HSE06+D3(BJ) gives C12H4Cl4S4 (space group #14) (pressurized to 2 GPa) a calculated smallest direct gap of 3.235 eV and a hole mass (harmonic mean over directions) of 4.032 m_e.